Computed values

TaI$_3$ adsorbed on the nitrogen-terminated (10$\bar{1}$1) face of epsilon-phase TaN
functional: r²SCAN+rVV10//rev-vdW-DF2
remark: the same calculation in rev-vdW-DF2 missed its lab check on binding energies; some starts fell apart, so it may be short-lived
G$_{ads}$ (harmonic), 10 Pa, 200 °C: -5.34 eV
G$_{ads}$ (harmonic), 10 Pa, 300 °C: -5.03 eV
G$_{ads}$ (harmonic), 10 Pa, 400 °C: -4.72 eV

ScI$_3$* on ScSi(010) (Sc/Si termination, cell with c < a < b)
functional: r²SCAN+rVV10//rev-vdW-DF2
remark: the same calculation in rev-vdW-DF2 missed its lab check on binding energies
G$_{ads}$ (harmonic), 10 Pa, 200 °C: -3.01 eV
G$_{ads}$ (harmonic), 10 Pa, 300 °C: -2.73 eV
G$_{ads}$ (harmonic), 10 Pa, 400 °C: -2.45 eV

CH$_2$NH adsorbed on the Al/Co-terminated CoAl(110) surface
functional: optB88-vdW//rev-vdW-DF2
remark: the same calculation in rev-vdW-DF2 missed its lab check on binding energies
G$_{ads}$ (harmonic), 10 Pa, 200 °C: -0.55 eV
G$_{ads}$ (harmonic), 10 Pa, 300 °C: -0.27 eV
G$_{ads}$ (harmonic), 10 Pa, 400 °C: 0.01 eV

MoO3 adsorbed on Mo(110)
functional: rev-vdW-DF2
remark: this method missed its lab check on binding energies; some starts fell apart, so it may be short-lived
G$_{ads}$ (harmonic), 10 Pa, 200 °C: -4.80 eV
G$_{ads}$ (harmonic), 10 Pa, 300 °C: -4.52 eV
G$_{ads}$ (harmonic), 10 Pa, 400 °C: -4.24 eV

SiClI$_3$ adsorbate on Ru/Si-terminated RuSi(110) in the CsCl structure
functional: optB88-vdW//rev-vdW-DF2
remark: the same calculation in rev-vdW-DF2 missed its lab check on binding energies; some starts fell apart, so it may be short-lived
G$_{ads}$ (harmonic), 10 Pa, 200 °C: 0.11 eV
G$_{ads}$ (harmonic), 10 Pa, 300 °C: 0.37 eV
G$_{ads}$ (harmonic), 10 Pa, 400 °C: 0.63 eV

Al(dmap)Cl2 adsorbed on Al/Ni-terminated NiAl(110), dmap: 1-dimethylamino-2-propoxide
functional: r²SCAN+rVV10//rev-vdW-DF2
remark: the same calculation in rev-vdW-DF2 missed its lab check on binding energies; an adsorbate has partly split
G$_{ads}$ (harmonic), 10 Pa, 200 °C: -0.46 eV
G$_{ads}$ (harmonic), 10 Pa, 300 °C: -0.18 eV
G$_{ads}$ (harmonic), 10 Pa, 400 °C: 0.09 eV

adsorbed C$_2$H$_4$ on Rh(111)
functional: r²SCAN+rVV10//rev-vdW-DF2
remark: the same calculation in rev-vdW-DF2 missed its lab check on binding energies; the slab's lower magnetic state isn't used
G$_{ads}$ (harmonic), 10 Pa, 200 °C: -0.33 eV
G$_{ads}$ (harmonic), 10 Pa, 300 °C: -0.09 eV
G$_{ads}$ (harmonic), 10 Pa, 400 °C: 0.14 eV

SiBr$_4$ adsorbed on the Si-terminated (112) surface of tetragonal WSi$_2$
functional: r²SCAN+rVV10//rev-vdW-DF2
remark: the same calculation in rev-vdW-DF2 missed its lab check on binding energies
G$_{ads}$ (harmonic), 10 Pa, 200 °C: 0.73 eV
G$_{ads}$ (harmonic), 10 Pa, 300 °C: 0.98 eV
G$_{ads}$ (harmonic), 10 Pa, 400 °C: 1.23 eV

MoCl4 adsorbed on Mo/N-terminated β-Mo2N(001)
functional: rev-vdW-DF2
remark: this method missed its lab check on binding energies
G$_{ads}$ (harmonic), 10 Pa, 200 °C: -4.37 eV
G$_{ads}$ (harmonic), 10 Pa, 300 °C: -4.07 eV
G$_{ads}$ (harmonic), 10 Pa, 400 °C: -3.78 eV

SiCl$_2$I$_2$ adsorbed on tetragonal MoSi$_2$(110) with mixed Mo/Si termination
functional: RPBE//rev-vdW-DF2
remark: the same calculation in rev-vdW-DF2 missed its lab check on binding energies
G$_{ads}$ (harmonic), 10 Pa, 200 °C: 0.20 eV
G$_{ads}$ (harmonic), 10 Pa, 300 °C: 0.47 eV
G$_{ads}$ (harmonic), 10 Pa, 400 °C: 0.73 eV

BH$_2$OC(CH$_3$)(CHC(CH$_3$)(O)) on Ru(0001)
functional: r²SCAN+rVV10//rev-vdW-DF2
remark: the same calculation in rev-vdW-DF2 missed its lab check on binding energies
G$_{ads}$ (harmonic), 10 Pa, 200 °C: -1.89 eV
G$_{ads}$ (harmonic), 10 Pa, 300 °C: -1.58 eV
G$_{ads}$ (harmonic), 10 Pa, 400 °C: -1.26 eV

adsorbed atomic F on Si-terminated Mo$_3$Si(110)
functional: r²SCAN+rVV10//rev-vdW-DF2
remark: the same calculation in rev-vdW-DF2 missed its lab check on binding energies
G$_{ads}$ (harmonic), 10 Pa, 200 °C: -3.91 eV
G$_{ads}$ (harmonic), 10 Pa, 300 °C: -3.71 eV
G$_{ads}$ (harmonic), 10 Pa, 400 °C: -3.50 eV

RhF$_3$ adsorbed on the Al/Rh-terminated RhAl(110) surface
functional: optB88-vdW//rev-vdW-DF2
remark: the same calculation in rev-vdW-DF2 missed its lab check on binding energies; some starts fell apart, so it may be short-lived
G$_{ads}$ (harmonic), 10 Pa, 200 °C: -3.65 eV
G$_{ads}$ (harmonic), 10 Pa, 300 °C: -3.36 eV
G$_{ads}$ (harmonic), 10 Pa, 400 °C: -3.08 eV

adsorbed atomic I on Al-terminated Al$_3$Ti(110)
functional: optB88-vdW//rev-vdW-DF2
remark: the same calculation in rev-vdW-DF2 missed its lab check on binding energies
G$_{ads}$ (harmonic), 10 Pa, 200 °C: -1.74 eV
G$_{ads}$ (harmonic), 10 Pa, 300 °C: -1.54 eV
G$_{ads}$ (harmonic), 10 Pa, 400 °C: -1.34 eV

CH$_4$* on Si-terminated PtSi(011) (setting with b < a < c)
functional: rev-vdW-DF2
remark: this method missed its lab check on binding energies
G$_{ads}$ (harmonic), 10 Pa, 200 °C: 0.68 eV
G$_{ads}$ (harmonic), 10 Pa, 300 °C: 0.84 eV
G$_{ads}$ (harmonic), 10 Pa, 400 °C: 0.99 eV

Al(C$_2$H$_5$)F$_2$ surface species on a RuAl(100) slab with aluminum termination
functional: rev-vdW-DF2
remark: this method missed its lab check on binding energies
G$_{ads}$ (harmonic), 10 Pa, 200 °C: -1.08 eV
G$_{ads}$ (harmonic), 10 Pa, 300 °C: -0.80 eV
G$_{ads}$ (harmonic), 10 Pa, 400 °C: -0.51 eV